1. In2Zn2Y in I4/mmm: DFT-r2SCAN indium 5p occupation number per atom 2.7, In 5p-band center vs. EF (occupied states) -3.46 eV
2. LiNbP2O8 in C2/m: r²SCAN shifted to the HSE06 gap absorption threshold for vertical transitions at α = 1 μm⁻¹ 4.66 eV, theoretical onset energy in excess of the band gap Eg 0.26 eV, absorption threshold for vertical transitions at α = 10 μm⁻¹ 4.81 eV, direct absorption coefficient at 589 nm 0.00 per μm, photovoltaic efficiency limit of a 0.5 μm film from direct optical transitions 0.0 %
3. NbZrAs in I4/mmm: DFT-r2SCAN unscreened free-carrier plasma energy ħω_p 4.32 eV, smallest principal value of unscreened ħω_p 3.75 eV, energy of the lowest-lying plasmon 19.49 eV, plasmonic FOM (−Re ε/Im ε) at 633 nm 0.02, percentage of solar radiation absorbed by an opaque slab 41 %, daylight transmittance of a 10 nm film 20 %
4. LaIrCu4 in Cmmm: DFT-r2SCAN (remark: metallic, and in good metals electrons carry most of the heat) bulk-to-shear modulus ratio 2.44, longitudinal wave speed cL 4.52 km/s, S-wave velocity VS 2.33 km/s, average elastic wave velocity vm 2.61 km/s, Debye temperature 311 K, minimal lattice thermal conductivity (k_min) 0.82 W/m-K
5. Mg2BaN2 in P-3m1: DFT-r2SCAN theoretical band gap 1.34 eV
6. RuTe8Cl2 in C2/c: r²SCAN+rVV10 shifted to the HSE06 gap n(0) 3.62, ε_inf 13.1, refractive index at 589 nm 4.41, long-wavelength birefringence 0.367, birefringence at a wavelength of 589 nm 1.168, absorption threshold for vertical transitions at α = 1 μm⁻¹ 1.20 eV
7. Ni2Y3Ge3 in Cmcm: DFT-r2SCAN imaginary dielectric function ε2 (interband only) at 0.5 eV 30, imaginary dielectric function ε2 (interband only) at 0.75 eV 36, imaginary dielectric function ε2 (interband only) at 1 eV 24, imaginary dielectric function ε2 (interband only) at 1.25 eV 21, imaginary dielectric function ε2 (interband only) at 1.5 eV 19, imaginary dielectric function ε2 (interband only) at 2 eV 15
8. Rh4NiFe in Pmmm: DFT-r2SCAN Drude plasma frequency 2.90 eV, √⟨v_F²⟩ 1.91 ×10⁵ m/s, bulk resistivity × electron mean free path 12.6 ×10⁻¹⁶ Ω m², minimum plasma frequency 2.39 eV, largest principal plasma frequency 3.30 eV, ρ × λ (best axis) 11.2 ×10⁻¹⁶ Ω m²
9. CeNa2Rb2O4 in C2/m: DFT-r2SCAN VB1–VB2 splitting 0.08 eV
10. ZrY2N3 in I4/mmm: DFT-r2SCAN 400–700 nm absorption cross section per volume of a sphere in water in the small-particle limit 8.3 μm²/μm³, 700–1350 nm absorption cross section per volume of a sphere in water in the small-particle limit 35 μm²/μm³
11. C5H8ClN5O6 in P-1: r²SCAN+rVV10 VB1–VB2 splitting 0.23 eV
12. C24H32Cl2N8O2Pt in P-1: r²SCAN+rVV10 E_f -0.09 eV atom⁻¹
13. K2VCl6 in Immm: r²SCAN+U+rVV10 density-of-states mass of conduction electrons 1.8 m0, NC (300 K) 5.8e+19 per cm³, energy distance to the next-lowest conduction band with the same spin orientation 0.02 eV, absolute energy difference between the majority- and minority-spin conduction band edges 0.82 eV, hole effective mass mh* 3.2 m0, m*_DOS,h 2.1 m0
14. Mn3Ta2Ti in P4/mmm: DFT-r2SCAN magnetic polarization J 0.075 T, DOS spin polarization at EF -52 %
15. Bi2ZrCa in R-3m: r²SCAN+rVV10 density of states at the Fermi level with spin-orbit coupling 0.26 per eV per atom
16. ThSrNa2S4 in P2/m: r²SCAN + SOC valence-band spin splitting 0.00 meV, α (VB spin splitting) 0.00 eV Å, spin-orbit-induced spin splitting in the conduction band 0.00 meV, spin-splitting strength α in the conduction band 0.00 eV Å
17. BiAg5Se4 in C2/m: r²SCAN shifted to the HSE06 gap + SOC RI at 589 nm (along b) 3.13, refractive index n for 589 nm light polarised at 33° to the c axis 3.53, index of refraction at 589 nm along a principal axis tilted 19° from a 4.31
18. ThCaSi2O7 in C2: DFT-r2SCAN absolute value of eQV_zz/h at the thorium nucleus 3735 MHz, highest pure quadrupole resonance frequency of thorium 1051 MHz, EFG Vzz (Si) 2.05 ×10²¹ V/m², electric field gradient asymmetry η at the silicon nucleus 0.23
19. ZnNi2Zr in P63/mmc: DFT-r2SCAN (ρλ)_max (worst transport axis) 11.8 ×10⁻¹⁶ Ω m²
20. ZnRhMg2Ba in P4/mmm: DFT-r2SCAN PDOS(EF) of barium 5d orbitals per eV per atom of Ba 1.19, PDOS(EF) of rhodium 4d orbitals per eV per atom of Rh 0.19, PDOS(EF) of zinc 3d orbitals per eV per atom of Zn 0.008
21. La6P5F in C2/m: r²SCAN+rVV10 E_f -2.02 eV atom⁻¹
22. VK5O4F2 in Amm2: DFT-r2SCAN potassium 3p occupation number per atom 6.0, band center ε_3p − E_VBM of occupied K states -11.65 eV, vanadium 3d occupation number per atom 3.0, band center ε_3d − E_VBM of occupied V states -2.35 eV, oxygen 2p occupation number per atom 5.0, band center ε_2p − E_VBM of occupied O states -1.28 eV
23. CaGa2Se4 in Cccm: r²SCAN+rVV10 Bader volume averaged over Ca sites 14.8 Å^3, Bader volume averaged over Ga sites 13.4 Å^3, Bader volume averaged over Se sites 32.8 Å^3
24. Zn3Ta4Y2C3 in C2/c: DFT-r2SCAN density of states at the Fermi level with spin-orbit coupling 0.40 per eV per atom, E_coh with spin-orbit coupling 6.02 eV atom⁻¹